compound  space group  system  method  remark  result
an extra Sb atom in amorphous SiO2  -  charge +3, Fermi level at mid-gap, mean over cells' lowest sites  DFT (r2SCAN)  not checked against measurements; a learned potential made the glass  dissolution energy relative to bulk Sb 7.49 eV; solution energy relative to a free Sb atom 4.95 eV
hafnium nitride HfN  Fm-3m  interstitial Ta atom  DFT (r2SCAN)  not checked against measurements  dissolution energy of Ta, referenced to bulk Ta 11.63 eV